bare RuAl(110) surface, Ru atom (bonded to 7 C, and to 2 Al and 2 Ru of the surface) of intact adsorbed Ru(EtCp)2, at a coverage of 1.00/nm² | PBEsol ΔSCF on r2SCAN+rVV10 geometries (remark: its lab check passed, but had no case like this; partly dissociated, with a bond stretched by over 18%; at best metastable, as a reacted form is lower; less sure for a transition metal in a compound) | ΔEB(Ru 3d5/2) relative to the substrate line: 0.96 eV